Simulation summary

1. 2H-WSe₂ (P63/mmc) substitutionally doped with phosphorus to 6.7×10²⁰ cm⁻³ (2.08% of the selenium sites), bulk layered material, ordered neutral dopants, lattice constants fixed at pristine r2SCAN+rVV10 values, SOC neglected: TASK on r²SCAN+rVV10 geometries (remark: not checked against measurements) calculated band gap of the undoped host 1.395 eV
2. Zn₂SnO₄ (P₄₁₂₂) doped to 1.5×10²¹ cm⁻³ with H on the O sublattice (3.12% of sites), neutral dopants in a periodic supercell, site with 3 Zn and 1 Sn neighbours, lattice fixed at the undoped host's r2SCAN values, site symmetry 1, without spin-orbit coupling: r²SCAN (remark: not checked against measurements) calculated band gap of the undoped host 2.006 eV
3. rutile-phase GeO₂ (space group P42/mnm) with 2.08% of the Ge atoms replaced by Sb (7.5×10²⁰ cm⁻³), periodic dopants in charge state q = 0, undoped lattice parameters from r2SCAN, w/o SOC: LAK on r²SCAN geometries (remark: not checked against measurements) calculated band gap of the undoped host 2.869 eV
4. Si3Ge (P-4m2) with Mn on 6.25% of the Ge sites (7.5×10²⁰ cm⁻³), ordered alloy, periodic array of neutral dopants, at the undoped r2SCAN lattice, no spin-orbit coupling: r²SCAN (remark: not checked against measurements) calculated band gap of the undoped host 0.553 eV
5. GaN (P63mc) with Sc on 1.39% of the Ga sites (6.1×10²⁰ cm⁻³), periodic array of neutral dopants, at the undoped r2SCAN lattice, no spin-orbit coupling: r²SCAN (remark: not checked against measurements) calculated band gap of the undoped host 2.326 eV, calculated gap between the doped cell's filled and empty bands (at the sampled k-points) 2.382 eV
6. 3C-SiC (F-43m) with Mg on 1.56% of the C sites (7.6×10²⁰ cm⁻³), periodic array of neutral dopants, at the undoped r2SCAN lattice, site symmetry 3m, no spin-orbit coupling: HSE06 on r²SCAN geometries (remark: not checked against measurements) calculated band gap of the undoped host 2.223 eV
7. MgZnO₂ (Pmc2₁) with 3.12% Cl substitution for O (1.3×10²¹ cm⁻³), ordered alloy, periodic array of neutral dopants, site beside 2 Mg and 2 Zn, at the undoped r2SCAN lattice, site symmetry m, no spin-orbit coupling: HSE06 on r²SCAN geometries (remark: not checked against measurements) calculated band gap of the undoped host 3.844 eV
8. heavily germanium-doped AlP (F-43m, 1.5×10²¹ dopant atoms/cm³ on 6.25% of the phosphorus sites), periodic dopants in charge state q = 0, undoped lattice parameters from r2SCAN, w/o SOC: HSE06 on r²SCAN geometries (remark: not checked against measurements) calculated band gap of the undoped host 2.284 eV
9. Fd-3m diamond doped to a level of 5.5×10²¹/cm³ by replacing 3.12% of its C with B, periodic dopants in charge state q = 0, undoped lattice parameters from r2SCAN, w/o SOC: r²SCAN (remark: not checked against measurements) calculated band gap of the undoped host 4.331 eV
10. heavily doped InSb (F-43m) with 6.25% substitution of In by Be ([Be] = 9.0×10²⁰ cm⁻³), neutral dopant repeated periodically, cell clamped at the dopant-free r2SCAN+rVV10 lattice, SO coupling ignored: TASK on r²SCAN geometries (remark: not checked against measurements) calculated band gap of the undoped host 0.403 eV
11. GaAs (F-43m) with F on 6.25% of the As sites (1.4×10²¹ cm⁻³), periodically repeated neutral impurities of C_2v symmetry, r2SCAN lattice of the pure host, spin-orbit coupling not included: HSE06 on r²SCAN geometries (remark: not checked against measurements) calculated band gap of the undoped host 1.300 eV
12. heavily doped CdTe (F-43m) with 3.12% substitution of Te by N ([N] = 4.5×10²⁰ cm⁻³), neutral dopant repeated periodically, cell clamped at the dopant-free r2SCAN+rVV10 lattice, SO coupling ignored: r²SCAN (remark: not checked against measurements) calculated band gap of the undoped host 1.211 eV